With GGA-PBE, we obtain for ordered TiSi0.5Ge0.5 (P2/m) (+3% (001) biaxial strain, out-of-plane dimension fixed) a calculated bandgap energy of 0.00 eV.
With PBE0@PBE, we obtain for GeCS4 (I-4) a calculated bandgap energy of 3.39 eV.